First-principles data

According to RPBE, diffusion of the interstitial H along the Σ7 (321)[-111] symmetric tilt grain boundary in CsCl-type RuAl (remark: not checked against measurements) has a migration energy along [-111] of 0.43 eV, a migration energy along [1-45] of 0.61 eV, an excess migration barrier over bulk for the easiest direction of 0.24 eV and a migration barrier in the easiest direction minus the bulk's, plus the segregation energy of -0.17 eV. At the ωB97M-V/SMD//B3LYP-D4 level, aqueous Si–Br bond cleavage in SiH3-Br by H2O with the assistance of HF (3 extra explicit H2O, [etchant] = 1 M, associative pathway) (remark: this method missed its lab check; the change with temperature is unreliable; another of the molecules may react from a side branch more easily; another path, with a much lower barrier, may be taken instead; rough, as its top isn't a saddle) shows a Gibbs free energy of activation ΔG‡ at 80 °C for the greatest climb from the reactants or any previously reached minimum of 38.3 kJ/mol and a log10(k_Eyring/s⁻¹) per bond at 80 °C with 1 mol/L etchant of 7.2. At the harmonic transition-state theory on RPBE//rev-vdW-DF2 level, the reaction Ni(tmeda)Cl2* → Ni(CH3N(CH3)CH2CHN(CH3)CH3)Cl2* + H* on Al/Ni-terminated NiAl(110) precovered with 3.0 CH3CH(CH2)CH3 per nm² (1.64 nm² cell, tmeda: tetramethylethylenediamine) (remark: the layer rearranges into a higher form than its reference, and a lower one may exist; may be too fast, as any rise to the separated fragments isn't counted; may be bound too weakly, as this method favours another spin) shows a log10 γ (reaction probability per gas-phase collision with the surface, no blocking by the layer, 300 °C) of -42.6. At the harmonic transition-state theory on optB88-vdW//rev-vdW-DF2 level, conversion of adsorbed amidine HMe-amd to adsorbed amidinate Me-amd plus adsorbed H on CoSi2(110), Co/Si-terminated (HMe-amd: N,N'-dimethylacetamidine, Me-amd: N,N'-dimethylacetamidinate) (remark: the same calculation in rev-vdW-DF2 missed its lab check on barriers) shows a log10 of the forward rate constant in s⁻¹ at 200 °C of 6.1, a log10 of the forward rate constant in s⁻¹ at 300 °C of 7.5, a log10 of the forward rate constant in s⁻¹ at 400 °C of 8.4, a log10 of the reverse rate coefficient in s⁻¹ per surface site at 300 °C, for unit coverages of the reacting species of 4.1 and a reactive sticking coefficient at 300 °C (log10) of 0.0. According to LAK on r2SCAN geometries, an H atom (neighbours Zn at 1.61 Å (which has 3 O), In at 2.02 Å (4 O); nearest O at 2.59 and 2.65 Å) at an O vacancy with one H 2.1 Å away (charge -1; as H on metal; the missing O was bonded to 2 In, 1 Ga and 1 Zn; the metals nearest to the vacant site are In at 1.3 Å, In at 2.1 Å, Ga at 2.3 Å, Zn at 2.7 Å and Ga at 3.4 Å) in a-InGaZnO4 cooled at a rate of 3 × 10¹² K/s (remark: such values missed their lab check, which had only other elements; a learned potential made the glass; metals trap two of the electrons, and in HSE06 such forms are almost never as stable as charge +1) has a ²H quadrupolar coupling constant (C_Q) of 0.064 MHz and a η_Q of 0.23. At the r²SCAN level, an O atom (bonded to 4 Zn; 2.67 Å from the defect) at interstitial H (charge -1; as H on metal; nearest metals Zn at 1.7 Å, Zn at 1.7 Å, Zn at 1.9 Å, Zn at 3.1 Å and Zn at 3.2 Å) in non-crystalline In-Zn oxide of metal composition In:Zn = 1:5 (remark: such values missed their lab check; a learned potential made the glass; usually not the lowest form at this charge) shows a ¹⁷O quadrupole coupling constant (C_Q) of -2.20 MHz and a η_Q of 0.63. According to r2SCAN with HSE06 band edges, the point defect Ta_La in cubic La2O3 [Ia-3] (Wyckoff 24d, CN = 6 (O), d_avg = 2.45 Å, optimal growth conditions for incorporation, μ_Ta = μ_Ta(element) + (0 eV), μ_La = μ_La(element) + (-1.67 eV)) (remark: a lower state may be missing; not checked against measurements) has a defect formation energy at the valence band maximum (q = +2) of -6.20 eV and a defect formation enthalpy with the Fermi energy at midgap of -1.28 eV. According to r²SCAN, Nb migration by the vacancy mechanism in Ta2C [P-3m1] (on Ta's site, paired with a vacancy of Ta) has a Nb magnetic moment in the lowest-energy configuration of 0 Bohr magnetons, a relaxation volume in the lowest-energy state of -2.1 Å3 and a minimum Nb-C distance in the ground state of 2.20 Å.